DFT results

crystal & symmetry & functional & CBM effective mass [m₀] \\
\hline
hexagonal HgO & - & PBE+D3(BJ) & 1.87 \\
Zn4TeSeS2 & #8 & revPBE & 0.13 \\